First-principles data

compound, space group, system, method, result
α-Al2O3, R-3c, "Cl on O's site next to Ge on Al's site, charge -1, spin 1/2, about C1 symmetry", PBEsol on HSE06 geometries, N↑ − N↓ summed over all Al atoms 0.10 electrons; N↑ − N↓ summed over all Cl atoms 0.06 electrons; N↑ − N↓ summed over all Ge atoms 0.50 electrons; N↑ − N↓ summed over all O atoms 0.33 electrons
wurtzite aluminum nitride, "P6_3mc, no. 186", "Si_Al-V_N pair, charge state -1, total spin 1/2, point group approx. Cs", HSE, N↑ − N↓ summed over all Al atoms 0.64 electrons; N↑ − N↓ summed over all N atoms 0.28 electrons; N↑ − N↓ summed over all Si atoms 0.08 electrons